Simulation summary

La₂InGe₂ in P4/mbm | r²SCAN | ρ: 6.73 g/cm^3 | decomposition energy (negative if stable): -41 meV/atom | crystal binding energy relative to isolated atoms: 4.47 eV per atom | N(EF): 0.47 per eV per atom
Ni6AlSi in P4/mmm | r2SCAN+DMFT at 600 K with a fixed double counting, paramagnetic | DMFT spectral gap in the paramagnetic state: 0.0 eV | mass renormalisation factor within DMFT: 1.47 | maximum DMFT instantaneous local moment √⟨m_z²⟩: 0.98 μ_B | largest long-lived local moment along one axis in paramagnetic DMFT: 0.10 μ_B
V3MoO6 in R3, (01-12) surface | r²SCAN | surface energy: 1.41 J m⁻²
ordered WTe₀.₅S₁.₅ in P3m1 | r2SCAN+rVV10 | formation energy per atom: -0.65 eV per atom
FeCo4 in I4/m | r²SCAN | magnetic moment per atom: 2.01 μ_B/atom; vs experiment: Fe0.2Co0.8 (alloy): saturation moment per atom 1.95 μB
Ba₂MgH₆ in P3̄m1 | r2SCAN+rVV10 | formation energy per atom: -0.60 eV per atom
rock-salt TiN in Fm3̄m | r²SCAN | shear elastic modulus: 202 GPa | E-modulus: 495 GPa; vs experiment: shear modulus 173 GPa (Brillouin scattering), Young's modulus 440 GPa
LaIn₂Br₅ in Pnma, (1 0 1) face | r²SCAN | surface energy: 0.12 J m⁻²
L10 CrPt in P4/mmm | r²SCAN | shear elastic modulus: 130 GPa | E-modulus: 319 GPa
KSb₂Se₄ in P1̄ | HSE06 | calculated minimum direct band gap: 2.15 eV | bandgap calculated with spin–orbit coupling (SOC): 1.76 eV
BaMn2O4 in Pbcn | r2SCAN+U | bulk modulus K: 90 GPa
Hg2Cd2ZnTe5 in I-4m2 | HSE06 | calculated band gap: 0.88 eV